Simulation summary

hexagonal TiN (P6₃/mmc) / TPSS / average DOS within approximately ±0.2 eV of the Fermi level: 0.506 states/eV per atom / Fermi-surface average of vF: 4.723 10⁵ m/s / relative energy (rocksalt phase = 0): 172.6 meV per atom
orthorhombic Ni₃S (Cmcm), +4.5% biaxial strain in the (001) plane, other dimensions held / DFT (LDA) / average DOS within approximately ±0.2 eV of the Fermi level: 1.179 states/eV per atom
tetragonal AuRhIn₂ (P4/mmm), on the lattice of IrRhIn2 / optB86b-vdW / average DOS within approximately ±0.2 eV of the Fermi level: 0.399 states/eV per atom / Fermi-surface average of vF: 7.508 10⁵ m/s
La2Ag2O5 (C2/m), -1.5% biaxial strain in the (100) plane / hybrid DFT (HSE06) / average DOS within approximately ±0.2 eV of the Fermi level: 0.195 states/eV per atom / mean biaxial stress (tension positive): -3.307 GPa
Cd4SnSe5 (I4/mmm) / DFT-PBEsol / average DOS within approximately ±0.2 eV of the Fermi level: 0.192 states/eV per atom / VRH shear modulus G: 27.49 GPa / isotropic Young's modulus in the Voigt–Reuss–Hill (VRH) scheme: 72.53 GPa / elastic tensor component C11: 99.18 GPa / elastic tensor component C12: 61.47 GPa / elastic tensor component C13: 39.67 GPa
ZrAuGe2 (P4/mmm) / DFT (LDA) / average DOS within approximately ±0.2 eV of the Fermi level: 0.393 states/eV per atom
trigonal TaNb₂SiC₄ (P3m1), at 4.5 GPa / DFT (r2SCAN) / average DOS within approximately ±0.2 eV of the Fermi level: 0.396 states/eV per atom
hexagonal Cu₆AlGa (P6̄m2) / r2SCAN+SOC / average DOS within approximately ±0.2 eV of the Fermi level: 0.296 states/eV per atom